Computed values

When Ga2O2(SeO3) (space group P-1) is calculated with r2SCAN+rVV10, the computed band gap is 3.4 eV.
When monoclinic Hf$_2$Se$_3$ (space group No. 9) is calculated with r²SCAN, the computed band gap is 0.0 eV.
When V2O5 (space group C2/m) is calculated with DD-r2SCANH, the computed band gap is 2.2 eV. When V2O5 (Pmmn) is measured, the band gap is 2.34 eV.
When AgFe(SeO3)2 (space group R-3) is calculated with r2SCAN+U+rVV10, the computed band gap is 1.9 eV.
We ran r²SCAN on monoclinic AlRuO$_3$ (space group No. 7) and found that its computed band gap is 0.0 eV.
When HgCd3S4 (space group Pm-3m) is calculated with HSE, the computed band gap is 0.0 eV.
We ran r2SCANh on monoclinic LiAgMgSiS$_4$ (space group No. 7) and found that its computed band gap is 4.0 eV.
We ran HSE on Sr2BC5 (space group C2) and found that its computed band gap is 0.0 eV.
We ran HSE on monoclinic Sc$_2$IrO$_5$ (space group No. 8) and found that its computed band gap is 1.6 eV.
When tetragonal NaYSn (space group No. 129) is calculated with HSE, the computed band gap is 0.0 eV.
When Tm3ScS6 (space group C2/m) is calculated with HSE (remark: 4f levels left out), the computed band gap is 2.1 eV.
When orthorhombic lead pyrotantalate (space group No. 46) is calculated with HSE, the computed band gap is 3.6 eV.